{"compound": "TiAl (titanium aluminide)", "space_group": "I41/amd", "method": "DFT (r2SCAN)", "cell volume per atom [Å³/atom]": 16.2}
{"compound": "Ti6Al2O (titanium aluminum oxide)", "space_group": "P-3m1", "system": "(0001) face, slab thickness = 4.6 Å", "method": "vdW-DF-C09", "remark": "doubtful: it includes the strain energy of another functional's geometry", "γ_surf [J m⁻²]": 2.61}
{"compound": "Cs2TaBrCl3I2", "space_group": "Fmm2", "method": "DFT (r2SCAN)", "D_calc [g/cm3]": 4.445, "⟨dNN⟩ [Å]": 2.829, "lattice parameter a [Å]": 10.69, "cell parameter along the b axis [Å]": 10.96, "c lattice constant [Å]": 11.32, "mean shortest distance from Cl to any other atom [Å]": 2.398}
{"compound": "Ag2SnAsSe4", "space_group": "P1", "system": "neutral vacancy on the Ag sublattice (site 1 of 2), 32-site supercell", "method": "optB88-vdW", "remark": "doubtful: the cells may differ in a second way, such as a distortion that only some of them made, so their differences needn't come from the stated change", "density of states N(E) averaged over approximately EF ± 0.4 eV [states/eV per atom]": 0.315}